Calculated properties

With DFT (r2SCAN), we obtain for PtCuAu6 (P4/mmm) a bulk modulus of 167 GPa.
With DFT (r2SCAN), we obtain for ordered Hg0.8Cd0.2F2 (I4/m) a mean Bader charge (Hg) of 1.38 e, a mean Bader charge (Cd) of 1.54 e and a mean Bader charge (F) of -0.70 e.
Calculations on Ba2Pd3Sn (R-3m) with DFT (r2SCAN) yield a permittivity at 633 nm (ε1) of 0.14 and a permittivity at 633 nm (ε2) of 11.
With DFT (r2SCAN), we obtain for B4TiV2 (Immm) a colour CIELAB (L*) of 77, a colour CIELAB (a*) of 1, a colour CIELAB (b*) of 3 and a colour CIELAB (C*) of 3.
With DFT (r2SCAN), we obtain for Li8AmO6 (R-3) a nearest neighbours (Li–O) of 1.88 Å and a nearest neighbours (Am–O) of 2.24 Å.
Calculations on CuSnZnZr (Pmmm) with DFT (r2SCAN) yield a shear modulus of 64.5 GPa, a Young's modulus of 162 GPa, a Poisson ratio of 0.26, a density of 8.02 g/cm³, a hydrostatic bulk modulus of 112 GPa and a universal anisotropy index of 0.18.
With DFT (r2SCAN), we obtain for Ni4ZnZr (F-43m) a bulk modulus of 188 GPa.
Calculations on BaGe4Pd6 (P-6m2) with DFT (r2SCAN) yield a volume of 17.3 Å³/atom.
With DFT (r2SCAN), we obtain for YAg8Zn4 (I4/mmm) a reflectance (450 nm) of 66 %, a reflectance (550 nm) of 76 %, a reflectance (633 nm) of 79 % and a reflectance (650 nm) of 80 %.
Calculations on AsBa6I3Rh2 (C2/m) with r2SCAN+rVV10 yield an electron effective mass of 1.50 m_e.
With DFT (r2SCAN), we obtain for Cu4ZnZr5 (P4/mmm) a bulk modulus of 120 GPa.
Calculations on Ca3LiO6Sb (R-3c) with DFT (r2SCAN) yield a field gradient Vzz (Li) of 0.036 ×10²¹ V/m², a field gradient's asymmetry (Li) of 0.00, a quadrupole coupling size (Li) of 0.035 MHz, a highest NQR line (Li) of 0.017 MHz, a field gradient Vzz (Ca) of -1.35 ×10²¹ V/m² and a field gradient's asymmetry (Ca) of 0.74.
With DFT (r2SCAN), we obtain for NiB (Pnma) a colour CIELAB (L*) of 75, a colour CIELAB (a*) of 0.00, a colour CIELAB (b*) of 2 and a colour CIELAB (C*) of 2.
Measurements on InSe (Fm-3m) find a bulk modulus of 51.2 GPa (rock-salt, high-pressure phase, extrapolated to zero pressure, powder XRD). With DFT (r2SCAN), we obtain for rock-salt InSe a bulk modulus of 58 GPa.
With DFT (r2SCAN), we obtain for Ca3Pb2Pd3Tl (Amm2) an electrons per atom (filled shells, Pb 6s) of 1.7, a band centre from the Fermi level (filled shells, Pb 6s) of -8.80 eV, an electrons per atom (filled shells, Pb 6p) of 3.1 and a band centre from the Fermi level (filled shells, Pb 6p) of -2.43 eV.
With r2SCAN + spin-orbit coupling, we obtain for C13H14BrNO3S (P-1) a valence spin splitting of 0.00 meV, a valence spin splitting coefficient α of 0.00 eV Å, a conduction spin splitting of 0.00 meV and a conduction spin splitting coefficient α of 0.00 eV Å.